{"formula": "amorphous form of InGaZnO4", "case": "In atom (neighbours O at 2.08, 2.17, 2.35 and 2.48 Å; nearest metal Ga at 2.97 Å; 1.99 Å from the defect) with the most spin in its sphere at an O vacancy holding one H (charge 0; as H on metal; the missing O was bonded to 1 In, 1 Ga and 1 Zn; nearest metals Ga at 1.8 Å, In at 2.0 Å, Zn at 2.5 Å, Zn at 2.8 Å and Ga at 3.6 Å)", "xc": "HSE06 on r2SCAN geometries", "remark": "not checked against measurements; a learned potential made the glass; it may ionize in a larger cell; this method's Ga and In couplings were 30 to 70% too small in two measured radicals; the isotropic part lacks core polarization; this form is never the stable one in HSE06", "isotropic part of the ¹¹⁵In hyperfine tensor [MHz]": 6105, "weakest principal hyperfine coupling to the indium-115 nucleus [MHz]": 6021, "intermediate-magnitude principal value of the ¹¹⁵In hyperfine tensor [MHz]": 6027, "¹¹⁵In hyperfine interaction along the principal axis of strongest coupling [MHz]": 6267}